Computed values

At the transition-state theory on RPBE level, a single Co adatom on Al(111) with 0.25 ML Si substituted into the top layer (remark: not checked against measurements; the adatom is metastable, as it's lower once it enters or rearranges the surface; it's partly embedded in the top layer; the added element's arrangement is assumed; the prefactor is assumed, and may be tenfold off; only a scale, as the barrier is under 3 kT) shows a rate per path of exchange with a surface atom (25 °C) of 2.9e+12 s⁻¹, a rate per path of exchange with a surface atom (100 °C) of 4.2e+12 s⁻¹, a rate per path of exchange with a surface atom (250 °C) of 7e+12 s⁻¹ and a rate per path of exchange with a surface atom (400 °C) of 9.9e+12 s⁻¹.